First-principles data

We ran r2SCAN meta-GGA on the (001) orthorhombic BaZn2As2 surface and found that its r2SCAN molecular adsorption energy of H2O is -0.82 eV.

When the (100) orthorhombic HfMoAl surface in Cmcm is calculated with r2SCAN meta-GGA, the surface energy per unit area is 2.2 J m⁻².